DFT results

## Im3̄m Fe(110) on an Amm2 KNbO₃(010) substrate
r2SCAN+rVV10 results
shortest distance across: 1.91 Å
interface dipole: 0.763 eV